Calculated properties

We ran r²SCAN+rVV10 on a surface Rh atom (bonded to 9 Rh, and to Ti of the adsorbate; level with the adsorbate-free surface's top heavy atom; one of 2 alike) beside the adsorbed product of the step TiCl3* → TiCl2* + Cl* (earlier: TiCl4 dissociates at its bond to Cl) on bare Rh(111) surface (at a coverage of 1.01/nm²) (remark: the product may have lower forms) and found that its shortest Rh–Rh bond length is 2.63 Å, its maximum Rh–Rh bond length is 2.79 Å and its Rh–Ti bond length to the adsorbate is 2.28 Å.